DFT results

## HfZrN in P3m1, (10-10) surface, ending in half a plane of Zr over Hf
r2SCAN results
work function: 3.68 eV

## Ba2Sc2(B2O5)(BO3)2 in No. 15, V_Ba^0 defect, in the barium-rich limit
r2SCAN results
formation energy: 10.22 eV